1. Gd-doped tetragonal (P42/nmc) Hf$_{0.5}$Zr$_{0.5}$O$_2$ with Gd on 6.25% of cation sites and compensating vacancies on 1.56% of O sites, Hf$_{15}$Zr$_{15}$Gd$_2$O$_{63}$ SQS supercell, one configuration, matched to the polar phase's (111) plane at +1% biaxial strain, own lowest-energy orientation: HSE06 on r2SCAN+rVV10 geometries (remark: not checked against measurements; the tetragonal cell is distorted, and is tetragonal only on average; 4f levels left out) highest occupied energy level vs. that of the ferroelectric Pca2_1 film, aligned on the anions 0.00 eV, lowest unoccupied level relative to that of the polar Pca21 film, aligned at the anions 0.81 eV
2. Pca2₁ HfO$_2$ with 6.25% Al on cation sites, compensated by vacancies on 1.56% of O sites, Hf$_{30}$Al$_2$O$_{63}$ SQS supercell, one configuration, matched to the polar phase's (001) plane at +2% biaxial strain, own lowest-energy orientation: HSE06 on r2SCAN+rVV10 geometries (remark: not checked against measurements) highest occupied energy level vs. that of the ferroelectric Pca2_1 film, aligned on the anions -0.02 eV, lowest unoccupied level relative to that of the polar Pca21 film, aligned at the anions 0.02 eV
3. antipolar orthorhombic (Pbca) HfO2, clamped to the polar phase's (001) plane at 0% biaxial strain, in its own lowest orientation: HSE06 on r2SCAN+rVV10 geometries (remark: not checked against measurements) highest occupied energy level vs. that of the ferroelectric Pca2_1 film, aligned on the anions -0.13 eV, lowest unoccupied level relative to that of the polar Pca21 film, aligned at the anions -0.19 eV
4. antipolar orthorhombic (Pbca) ZrO2 with Ge on 6.25% of the cation sites, clamped to the polar phase's (001) plane at +2% biaxial strain, in its own lowest orientation, one quasi-random Zr30Ge2O64 cell: HSE06 on r2SCAN+rVV10 geometries (remark: not checked against measurements) highest occupied energy level vs. that of the ferroelectric Pca2_1 film, aligned on the anions 0.19 eV, lowest unoccupied level relative to that of the polar Pca21 film, aligned at the anions -0.57 eV
5. monoclinic P21/c HfO$_2$ with 3.12% cation-site Ca doping and 1.56% of O sites vacant for charge compensation, Hf$_{31}$CaO$_{63}$ SQS supercell, one configuration, matched to the polar phase's (001) plane at +3% biaxial strain, own lowest-energy orientation: HSE06 on r2SCAN+rVV10 geometries (remark: not checked against measurements) highest occupied energy level vs. that of the ferroelectric Pca2_1 film, aligned on the anions -0.01 eV, lowest unoccupied level relative to that of the polar Pca21 film, aligned at the anions 0.31 eV
6. polar orthorhombic Hf$_{0.5}$Zr$_{0.5}$O$_2$ with Ti substituting for 6.25% of the cations, Hf$_{15}$Zr$_{15}$Ti$_2$O$_{64}$ SQS supercell, one configuration, matched to the polar phase's (111) plane at +1% biaxial strain, own lowest-energy orientation: HSE06 on r2SCAN+rVV10 geometries (remark: not checked against measurements) highest occupied energy level vs. that of the ferroelectric Pca2_1 film, aligned on the anions 0.00 eV, lowest unoccupied level relative to that of the polar Pca21 film, aligned at the anions 0.00 eV
7. antipolar orthorhombic (Pbca) Hf0.5Zr0.5O2, clamped to the polar phase's (111) plane at -2% biaxial strain, in its own lowest orientation, one quasi-random Hf16Zr16O64 cell: HSE06 on r2SCAN+rVV10 geometries (remark: not checked against measurements) highest occupied energy level vs. that of the ferroelectric Pca2_1 film, aligned on the anions -0.12 eV, lowest unoccupied level relative to that of the polar Pca21 film, aligned at the anions -0.14 eV
8. monoclinic P21/c ZrO$_2$ with 3.12% cation-site Ca doping and 1.56% of O sites vacant for charge compensation, Zr$_{31}$CaO$_{63}$ SQS supercell, one configuration, matched to the polar phase's (001) plane at 0% biaxial strain, own lowest-energy orientation: HSE06 on r2SCAN+rVV10 geometries (remark: not checked against measurements) highest occupied energy level vs. that of the ferroelectric Pca2_1 film, aligned on the anions -0.09 eV, lowest unoccupied level relative to that of the polar Pca21 film, aligned at the anions 0.14 eV